At the r2SCAN+rVV10 level, the CrKSeTe (11-20) surface [R3m, no. 160] (d_slab = 7.9 Å) (remark: doubtful: it includes the strain energy of another functional's geometry) shows a surface energy γ of 0.60 J/m2. According to MS1, the LiO3 (100) surface [Imm2, no. 44] (d_slab = 8.2 Å) (remark: doubtful: it includes the strain energy of another functional's geometry) has a surface energy γ of 0.28 J/m2. At the DFT-PBEsol level, the (0001) surface of In2Te3 [R-3c] (10.0 Å film) shows a surface energy γ of 0.05 J/m2. At the DFT (LDA) level, the (110) surface of Y2Sc2AlN5 [C2/m] (12.1 Å film) (remark: doubtful: it includes the strain energy of another functional's geometry) shows a surface energy γ of 2.26 J/m2. At the PET-OMat-S (machine-learned potential) level, the GaRuMnTa (110) surface [F-43m, no. 216] (d_slab = 4.3 Å) shows a surface energy γ of 1.98 J/m2. According to hybrid DFT (HSE06), the (10-10) surface of MgLaCu [P-62m] (19.8 Å film) (remark: doubtful: it includes the strain energy of another functional's geometry) has a surface energy γ of 1.06 J/m2. According to DFT (r2SCAN), the ordered Mg2PtIn0.5Al0.5 (11-20) surface [P-6m2, no. 187] (d_slab = 9.0 Å) has a surface energy γ of 1.07 J/m2. At the MEAM (force field) level, the (001) surface of Pd2Al [Pnma] (15.6 Å film) shows a surface energy γ of 1.67 J/m2.